Calculated properties

When orthorhombic ordered Ga$_{0.75}$Al$_{0.25}$As (Amm2, #38) is calculated with HSE06 hybrid DFT, the density is 4.848 g/cm³, the mean distance to the nearest neighbour is 2.459 Å, the lattice constant a is 4.022 Å, the lattice constant b is 8.038 Å, the lattice constant c is 11.36 Å and the mean distance from Ga to its 4 nearest neighbours is 2.462 Å.
When Sc2MoZn (P4/mmm) is calculated with r2SCAN meta-GGA, the density is 5.654 g/cm³, the mean distance to the nearest neighbour is 2.863 Å, the lattice constant a is 3.338 Å, the lattice constant c is 6.621 Å and the mean distance from the Mo site to its 12 nearest neighbours is 3.003 Å.
When orthorhombic HfSH$_{2}$ (Pmn2$_{1}$, #31) is calculated with r2SCAN meta-GGA, the density is 8.055 g/cm³, the mean distance to the nearest neighbour is 2.096 Å, the lattice constant a is 3.422 Å, the lattice constant b is 4.745 Å, the lattice constant c is 5.397 Å and the mean distance from the S site to its 14 nearest neighbours is 2.760 Å.
When cubic Kr (Pm-3n, #223) is calculated with HSE06+D3, the density is 2.406 g/cm³, the mean distance to the nearest neighbour is 3.981 Å, the lattice constant a is 7.735 Å and the mean distance from the Kr site to its first shell of neighbours is 4.456 Å. In experiments on Kr (solid, Fm-3m), the density is 3.09 g/cm³ (solidified gas).
We ran r2SCAN meta-GGA on monoclinic Al$_{3}$Ag$_{2}$Ti (Pm, #6) and found that its density is 5.863 g/cm³, its mean distance to the nearest neighbour is 2.692 Å, its lattice constant a is 4.399 Å, its lattice constant b is 3.136 Å, its lattice constant c is 7.243 Å and its β of the conventional cell is 102.4 °.
We ran r2SCAN meta-GGA on trigonal Zn$_{5}$MgO$_{6}$ (P3m1, #156) and found that its density is 5.240 g/cm³, its mean distance to the nearest neighbour is 1.970 Å, its lattice constant a is 3.243 Å, its lattice constant c is 15.56 Å and its mean distance from the O site to its 4 nearest neighbours is 1.973 Å.
We ran r2SCAN meta-GGA on trigonal Mg$_{5}$Cd$_{3}$S$_{6}$Se$_{2}$ (P3m1, #156) and found that its density is 3.422 g/cm³, its mean distance to the nearest neighbour is 2.492 Å, its lattice constant a is 4.111 Å, its lattice constant c is 26.82 Å and its mean distance from the Mg site to its 4 nearest neighbours is 2.492 Å.
We ran r2SCAN meta-GGA on monoclinic Cd$_{2}$Pb$_{4}$Se$_{3}$STe$_{2}$ (Cm, #8) and found that its density is 7.679 g/cm³, its mean distance to the nearest neighbour is 2.977 Å, its lattice constant a is 22.44 Å, its lattice constant b is 4.314 Å, its lattice constant c is 7.474 Å and its β of the conventional cell is 109.4 °.
We ran r2SCAN meta-GGA on purple plague (AuAl2) (Fm-3m) (-1.2% biaxial strain in the (001) plane) and found that its density is 7.742 g/cm³, its mean distance to the nearest neighbour is 2.596 Å, its shortest distance from Al to its first shell of neighbours is 2.596 Å, its longest distance from Al to its first shell of neighbours is 2.596 Å and its strain normal to the (001) plane is 1.581 %. In experiments on unstrained AuAl2 (fcc, Fm-3m), the density is 7.71 g/cm³ (X-ray density from lattice constant).
When rhombohedral W$_{2}$Nb$_{3}$ (R-3m, #166) is calculated with r2SCAN meta-GGA, the density is 12.59 g/cm³, the mean distance to the nearest neighbour is 2.771 Å, the lattice constant a is 4.545 Å, the lattice constant c is 14.30 Å and the mean distance from the Nb site to its 14 nearest neighbours is 2.995 Å.
When tetragonal Cu$_{2}$BeSiTe$_{4}$ (I-4, #82) is calculated with r2SCAN meta-GGA, the density is 5.593 g/cm³, the mean distance to the nearest neighbour is 2.494 Å, the lattice constant a is 5.892 Å, the lattice constant c is 11.54 Å and the mean distance from the Si site to its 4 nearest neighbours is 2.557 Å.
When rhombohedral Cu$_{3}$Mg$_{3}$Ge (R-3m, #166) is calculated with r2SCAN meta-GGA, the density is 4.851 g/cm³, the mean distance to the nearest neighbour is 2.631 Å, the lattice constant a is 8.556 Å, the lattice constant c is 5.446 Å and the mean distance from the Cu site to its 12 nearest neighbours is 2.791 Å.
When hexagonal ordered Ta$_{0.5}$Nb$_{0.5}$Te (P-62m, #189) is calculated with r2SCAN meta-GGA, the density is 10.20 g/cm³, the mean distance to the nearest neighbour is 2.808 Å, the lattice constant a is 6.363 Å, the lattice constant c is 7.368 Å, the mean distance from Nb to its 6 nearest neighbours is 2.810 Å and the mean distance from Ta to its 6 nearest neighbours is 2.808 Å.
When CdTe (P63/mmc) is calculated with r2SCAN meta-GGA, the density is 7.000 g/cm³, the mean distance to the nearest neighbour is 3.053 Å, the lattice constant a is 4.309 Å, the lattice constant c is 7.082 Å and the mean distance from the Cd site to its 6 nearest neighbours is 3.053 Å. As measured, CdTe (F-43m) has a density of 5.85 g/cm³ (polycrystal, hot-pressed).
When tetragonal Zn$_{3}$IrLa$_{4}$ (P4/mmm, #123) is calculated with r2SCAN meta-GGA, the density is 7.705 g/cm³, the mean distance to the nearest neighbour is 3.185 Å, the lattice constant a is 5.225 Å, the lattice constant c is 7.452 Å and the mean distance from the La site to its 14 nearest neighbours is 3.422 Å.
When Ca3Zn3S5Se (P3m1) is calculated with r2SCAN meta-GGA, the density is 3.021 g/cm³, the mean distance to the nearest neighbour is 2.455 Å, the lattice constant a is 4.107 Å, the lattice constant c is 20.90 Å and the mean distance from the Ca site to its 4 nearest neighbours is 2.669 Å.
When rhombohedral GaAl$_{3}$NbZr (R3m, #160) is calculated with r2SCAN meta-GGA, the density is 5.642 g/cm³, the mean distance to the nearest neighbour is 2.727 Å, the lattice constant a is 5.206 Å, the lattice constant c is 12.59 Å, the mean distance from Al to its 6 nearest neighbours is 2.596 Å and the mean distance from Ga to its 6 nearest neighbours is 2.582 Å.
We ran r2SCAN meta-GGA on trigonal Re$_{2}$PbO$_{6}$ (P-31m, #162) and found that its density is 8.825 g/cm³, its mean distance to the nearest neighbour is 2.031 Å, its lattice constant a is 5.322 Å, its lattice constant c is 5.183 Å and its mean distance from the Re site to its 6 nearest neighbours is 1.964 Å.
We ran r2SCAN meta-GGA on XA-type CoFe$_{2}$Si (+1.5% biaxial strain in the (001) plane) and found that its density is 7.549 g/cm³, its mean distance to the nearest neighbour is 2.422 Å, its shortest distance from Fe to its first shell of neighbours is 2.422 Å and its longest distance from Fe to its first shell of neighbours is 2.422 Å.
When rhombohedral Sn$_{2}$Cd$_{2}$S$_{3}$Se (R3m, #160) is calculated with DFT (PBEsol), the density is 5.941 g/cm³, the mean distance to the nearest neighbour is 2.782 Å, the lattice constant a is 3.989 Å, the lattice constant c is 38.79 Å and the mean distance from the Cd site to its 6 nearest neighbours is 2.756 Å.
We ran DFT (PBEsol) on orthorhombic GaAl$_{3}$Ta$_{4}$Zr$_{4}$ (Amm2, #38) and found that its density is 9.090 g/cm³, its mean distance to the nearest neighbour is 2.781 Å, its lattice constant a is 5.475 Å, its lattice constant b is 5.473 Å, its lattice constant c is 15.11 Å and its mean distance from the Ta site to its 8 nearest neighbours is 2.768 Å.
When trigonal Ru$_{3}$Ti$_{3}$C$_{2}$N$_{4}$ (P3m1, #156) is calculated with r2SCAN meta-GGA, the density is 7.249 g/cm³, the mean distance to the nearest neighbour is 2.046 Å, the lattice constant a is 3.086 Å, the lattice constant c is 14.63 Å and the mean distance from the Ru site to its 6 nearest neighbours is 2.198 Å.
When YSc2In3 (P4/mmm) is calculated with r2SCAN meta-GGA, the density is 6.114 g/cm³, the mean distance to the nearest neighbour is 3.108 Å, the lattice constant a is 3.621 Å, the lattice constant c is 10.84 Å and the mean distance from the Y site to its 14 nearest neighbours is 3.419 Å.
We ran r2SCAN meta-GGA on tetragonal CuRu$_{2}$Nb (P4/mmm, #123) and found that its density is 10.64 g/cm³, its mean distance to the nearest neighbour is 2.673 Å, its lattice constant a is 3.931 Å, its lattice constant c is 3.623 Å and its mean distance from the Ru site to its 12 nearest neighbours is 2.708 Å.